Computed values

ZnIrF6 [P-31c] / LDA / total magnetic moment per atom: 0.11 Bohr magnetons per atom
Fe5Ge [P4/mmm] / AM05 / total magnetic moment per atom: 1.92 Bohr magnetons per atom
VSn3SSe7 [P3m1] / rVV10 / total magnetic moment per atom: 0.10 Bohr magnetons per atom
UOS [P4/nmm] / r²SCAN / total magnetic moment per atom: 0.67 Bohr magnetons per atom
SrAu3Ni2 [P6/mmm] / HSE06 (remark: doubtful: the run may have ended in a false, metastable or unconverged electronic or spin state) / total magnetic moment per atom: 0.16 Bohr magnetons per atom
BaVO2H [P4/mmm] / r²SCAN / total magnetic moment per atom: 0.00 Bohr magnetons per atom
Nb3WFe2 [P4/mmm], spins ferromagnetic / MVS / total magnetic moment per atom: 0.49 Bohr magnetons per atom
C14H12CoN2O10 [P-1], at 4 GPa / LDA / total magnetic moment per atom: 0.05 Bohr magnetons per atom
Mn2PtPdNi2 [P4/mmm], at 4 GPa / r²SCAN / total magnetic moment per atom: 1.66 Bohr magnetons per atom
Cm3CdO4 [R-3m] / r²SCAN / total magnetic moment per atom: 0.00 Bohr magnetons per atom
CuNi5Mn2 [I4/mmm] / PBEsol / total magnetic moment per atom: 1.08 Bohr magnetons per atom
MnFe5Ga4 [P4/mmm], +3.38% shear strain between [100] and [001] / LDA / total magnetic moment per atom: 0.42 Bohr magnetons per atom
Sn2MnTe4 [C2/m], up-up-down magnetic order / PBEsol / total magnetic moment per atom: 0.17 Bohr magnetons per atom
Bi2FeAlO6 [P4/mmm] / MS0 / total magnetic moment per atom: 0.10 Bohr magnetons per atom
UMn4Al8 [I4/mmm] / LDA / total magnetic moment per atom: 0.10 Bohr magnetons per atom
MnFeAu4Ga2 [P4/mmm] / LDA / total magnetic moment per atom: 0.82 Bohr magnetons per atom
Ni2Co3Ru5 [Amm2], Amm2 site ordering, fraction of unlike pairs = 60% / OFR2 / total magnetic moment per atom: 0.36 Bohr magnetons per atom
Mn3Pt5 [P2/m], ε_biax = -0.5% in the (001) plane / PBEsol / total magnetic moment per atom: 0.00 Bohr magnetons per atom
CeMnCuGe2 [I-4m2] / LDA / total magnetic moment per atom: 0.70 Bohr magnetons per atom
Cu2Cr3TaS8 [R-3m], FM configuration / HSE06 / total magnetic moment per atom: 0.64 Bohr magnetons per atom
Sc2V2O7 [C2/m], in the ferromagnetic phase / HSE06 / total magnetic moment per atom: 0.18 Bohr magnetons per atom
TiVAl [I4mm] / PBEsol+SOC / total magnetic moment per atom: 0.18 Bohr magnetons per atom
TaTiMn4B2 [Amm2], under uniaxial strain of +2.4% in the [100] direction / SOGGA / total magnetic moment per atom: 0.15 Bohr magnetons per atom
Bi2RuFeO6 [Cm] / BLYP / total magnetic moment per atom: 0.58 Bohr magnetons per atom